## bare (100)-oriented TiN surface, one impact of a neutral 5 eV Cl atom, normal impact, line of incidence missing the top N by 1.08 Å and the Ti 0.2 Å below the top by 1.12 Å, substrate at 0 K, z measured downward from the highest host atom, z < 0 above
r2SCAN molecular dynamics results
remark: one trajectory, not a mean
kinetic energy of the projectile (at 91.7 fs): 2.77 eV
kinetic energy of the projectile (at 107.9 fs): 2.34 eV
kinetic energy of the projectile (at 128.3 fs): 1.81 eV
kinetic energy of the projectile (at 150.7 fs): 1.45 eV
kinetic energy of the projectile (at 173.1 fs): 1.24 eV

## uncovered (-111) face of HfO2 in the monoclinic phase, one impact of a neutral 50 eV Ar atom, incident 75° off normal, on a line 1.67 Å from Hf 0.9 Å below the top and 1.94 Å from O 0.4 Å below the top, slab at 0 K, depth measured down from the highest host atom, negative above it
r2SCAN molecular dynamics results
remark: one trajectory, not a mean
kinetic energy of the projectile (at 0.8 fs): 50.02 eV
kinetic energy of the projectile (at 5 fs): 50.05 eV
kinetic energy of the projectile (at 9.2 fs): 50.06 eV
kinetic energy of the projectile (at 13.4 fs): 50.04 eV
kinetic energy of the projectile (at 17.6 fs): 50.01 eV
kinetic energy of the projectile (at 21.7 fs): 49.97 eV

## β-Si3N4(0001) covered with OH (6.0 nm⁻²) and NH (6.0 nm⁻²), one impact of a neutral 25 eV Ar atom, incident along the normal, aimed at a point 0.1 Å from the highest Si atom, on a line that passes 0.96 Å from O 1.2 Å above the top and 1.84 Å from H 1.1 Å above the top, slab at 0 K, at the moment of the greatest force on the projectile
r2SCAN molecular dynamics results
remark: the total energy wasn't well conserved; one trajectory, not a mean
kinetic energy of the projectile: 16.28 eV

## (100)-oriented silicon with 13.5 × 10¹⁴ fluorine atoms/cm² added to its bare p(2×2) asymmetric-dimer surface, one impact of a neutral 25 eV Cl atom, normal incidence (θ = 0°), target point 0.1 Å from the highest Si atom, passing 1.30 Å from F 0.8 Å above the top and 1.50 Å from F 0.6 Å above the top, slab held at 0 K, depth below the uppermost host atom (negative values above it)
r2SCAN molecular dynamics results
remark: one trajectory, not a mean
kinetic energy of the projectile (at 0.8 fs): 25.18 eV
kinetic energy of the projectile (at 6.1 fs): 25.13 eV
kinetic energy of the projectile (at 11.5 fs): 24.28 eV
kinetic energy of the projectile (at 17 fs): 19.77 eV
kinetic energy of the projectile (at 23.2 fs): 4.98 eV
kinetic energy of the projectile (at 27.9 fs): 0.56 eV

## a-SiO2 bearing 4.1 Si–CH3 groups per nm², one impact of a neutral 25 eV Kr atom, along the surface normal, aiming point 0.1 Å from the uppermost Si atom, trajectory missing H 1.7 Å above the top by 1.28 Å and C 0.8 Å above the top by 1.40 Å, 0 K slab, depth d > 0 below the host's highest atom, d < 0 above it
r2SCAN molecular dynamics results
remark: the total energy wasn't well conserved; one trajectory, not a mean; a learned potential made the glass
kinetic energy of the projectile (at 50.8 fs): 7.46 eV
kinetic energy of the projectile (at 82.3 fs): 0.32 eV
kinetic energy of the projectile (at 163.6 fs): 1.21 eV
kinetic energy of the projectile (at 199.9 fs): 1.31 eV
kinetic energy of the projectile (at 234.9 fs): 1.37 eV
kinetic energy of the projectile (at 302.2 fs): 1.41 eV

## MoS2 (monolayer), one impact of a neutral 25 eV Xe atom, normal incidence, aimed 0.1 Å from the highest Mo atom, path passing 1.77 Å from one top S and 1.80 Å from another, slab at 0 K, depth below the host's highest atom (negative above)
r2SCAN molecular dynamics results
remark: one trajectory, not a mean
kinetic energy of the projectile (at 1.3 fs): 25.03 eV
kinetic energy of the projectile (at 11.6 fs): 24.93 eV
kinetic energy of the projectile (at 22.4 fs): 24.08 eV
kinetic energy of the projectile (at 33.5 fs): 20.60 eV
kinetic energy of the projectile (at 46.4 fs): 12.15 eV
kinetic energy of the projectile (at 69.2 fs): 2.31 eV